{"formula": "pair of neutral Ne and Cl atoms in vacuum", "case": "lowest state found, referenced to the free atoms", "xc": "scalar-relativistic CCSD(T)", "remark": "not checked against measurements", "interaction potential at an internuclear distance of 2.8 Å [eV]": 0.017}
{"formula": "pair of neutral Ca and Cd atoms in vacuum", "case": "lowest state found, referenced to the free atoms", "xc": "scalar-relativistic ωB97M-V", "remark": "not checked against measurements", "interaction potential at an internuclear distance of 2 Å [eV]": 5.401, "interaction potential at an internuclear distance of 2.2 Å [eV]": 3.318, "interaction potential at an internuclear distance of 2.4 Å [eV]": 1.953, "interaction potential at an internuclear distance of 2.6 Å [eV]": 1.091, "interaction potential at an internuclear distance of 2.8 Å [eV]": 0.575, "interaction potential at an internuclear distance of 3 Å [eV]": 0.271}
{"formula": "pair of neutral Cl and Ir atoms in vacuum", "case": "lowest state found, referenced to the free atoms", "xc": "scalar-relativistic LDA", "remark": "not checked against measurements", "interaction potential at an internuclear distance of 0.3 Å [eV]": 7598.7, "interaction potential at an internuclear distance of 0.35 Å [eV]": 5088.8, "interaction potential at an internuclear distance of 0.4 Å [eV]": 3518.1, "interaction potential at an internuclear distance of 0.45 Å [eV]": 2479.1, "interaction potential at an internuclear distance of 0.5 Å [eV]": 1783.6, "interaction potential at an internuclear distance of 0.6 Å [eV]": 985.4}
{"formula": "an isolated pair of neutral Si and Cu atoms", "case": "lowest electronic state found, relative to the separate atoms", "xc": "scalar-relativistic ωB97M-V", "remark": "not checked against measurements", "interaction potential at an internuclear distance of 0.5 Å [eV]": 790.2, "interaction potential at an internuclear distance of 0.6 Å [eV]": 458.7, "interaction potential at an internuclear distance of 0.7 Å [eV]": 269.5, "interaction potential at an internuclear distance of 0.8 Å [eV]": 154.3, "interaction potential at an internuclear distance of 0.9 Å [eV]": 90.25, "interaction potential at an internuclear distance of 1 Å [eV]": 54.45}